PBEsol ΔSCF on r2SCAN+rVV10 geometries gives a surface W atom (bonded to 10 W, and to N of the adsorbate; 0.2 Å above the adsorbate-free surface's top heavy atom; one of 3 alike) beside intact adsorbed Ti(NMe2)4 on bare W(110) slab (areal coverage of 0.88 per square nanometer) (remark: its lab check passed, but had no case like this; at best metastable, as a reacted form is lower) a W 4f7/2 core-level binding energy relative to E_F (calibrated against one experimental peak) of 31.30 eV and an E_B(W 4f7/2) − E_B(substrate W 4f7/2) of -0.09 eV. PBEsol ΔSCF on r2SCAN geometries gives a W atom (bonded to 1 N at 1.90 Å, 1 O at 1.94 Å and 5 W at 2.61 to 3.27 Å; bonded to the added N; in the electrode's outer plane that the polarization points towards) at interstitial N (in the electrode's outer plane that the polarization points towards) in a stack of orthorhombic Hf0.5Zr0.5O2 film between (001)-oriented tungsten electrodes, with 6.0 extra oxygen atoms per square nanometer (remark: atoms' shifts narrowly missed their lab check; one small model of the interface; the stack has a lower, rebuilt form; atoms move off their sites) a Fermi-level-referenced W 4f7/2 binding energy (calibrated with one measured line) of 31.49 eV, a shift in the tungsten 4f binding energy from its average in the interior of the electrode in the structure without the defect of 0.44 eV, an initial-state term of the W 4f XPS chemical shift, measured from the mean peak position within the electrode of the model without the defect of 0.55 eV and a W 4f BE shift due to core-hole screening, relative to the mean line inside the electrode with the defect absent of -0.11 eV.